{"compound": "InAu3Sn", "space_group": "Pmmn", "system": "(100) surface, 11.1 Å film", "method": "r2SCAN meta-GGA", "nearest-neighbor distance averaged over all atoms [Å]": 2.781, "vertical distance between the film's topmost and bottommost nuclei [Å]": 10.19, "closest atom–atom distance [Å]": 2.744}
{"compound": "stannite Ag2CdGeSe4", "system": "(1 0 0)-oriented surface, t_film = 8.8 Å", "method": "HSE06 hybrid DFT", "nearest-neighbor distance averaged over all atoms [Å]": 2.435, "vertical distance between the film's topmost and bottommost nuclei [Å]": 9.127, "closest atom–atom distance [Å]": 2.316}
{"compound": "Ti2VFe", "space_group": "P4/mmm", "system": "(110) surface, 8.3 Å film", "method": "DFT (PBEsol)", "nearest-neighbor distance averaged over all atoms [Å]": 2.470, "vertical distance between the film's topmost and bottommost nuclei [Å]": 6.284, "closest atom–atom distance [Å]": 2.401}
{"compound": "Zr2Co2Sn", "space_group": "Cmmm", "system": "(110) surface, 3.7 Å film", "method": "r2SCAN meta-GGA", "nearest-neighbor distance averaged over all atoms [Å]": 2.479, "vertical distance between the film's topmost and bottommost nuclei [Å]": 2.214, "closest atom–atom distance [Å]": 2.452}
{"compound": "Ag2 K1", "space_group": "P6_3/mmc, no. 194", "system": "(10-10)-oriented surface, t_film = 14.9 Å", "method": "r2SCAN meta-GGA", "nearest-neighbor distance averaged over all atoms [Å]": 3.025, "vertical distance between the film's topmost and bottommost nuclei [Å]": 14.41, "closest atom–atom distance [Å]": 2.755}
{"compound": "Cs4ZnAs2", "space_group": "R-3m", "system": "(11-20) surface, 6.2 Å film", "method": "HSE06 hybrid DFT", "nearest-neighbor distance averaged over all atoms [Å]": 2.972, "vertical distance between the film's topmost and bottommost nuclei [Å]": 4.211, "closest atom–atom distance [Å]": 2.310}
{"compound": "Br6 Cr1 Mg1 Rb1", "system": "(11-20) slab, thickness ≈ 10 Å, Cl substituted for the outermost Br", "method": "DFT (PBEsol)", "nearest-neighbor distance averaged over all atoms [Å]": 2.514, "height difference Δz between the highest and lowest atoms [Å]": 9.720, "distance from a substituted site to the nearest host atom in the film [Å]": 2.295}
{"compound": "Al2 Au5 Zn2", "space_group": "C2/m, no. 12", "system": "(0 1 0)-oriented surface, t_film = 8.7 Å", "method": "r2SCAN meta-GGA", "nearest-neighbor distance averaged over all atoms [Å]": 2.622, "vertical distance between the film's topmost and bottommost nuclei [Å]": 6.683, "closest atom–atom distance [Å]": 2.579}